Computed values

Task: estimate the HISS result for a complex of a substitutional C dopant and Cr at an interstitial site in diamond cubic Si (μ_tot(q = +1) = 5 μB, μ_tot(q = 0) = 4 μB, q = 0 in a metastable atomic configuration) (remark: the pair isn't bound at some charges; a lower electronic state isn't ruled out; this method missed its lab check).
Answer: (1+/0) level relative to the valence band maximum 1.40 eV and (1+/0) level's depth below the conduction band minimum 0.03 eV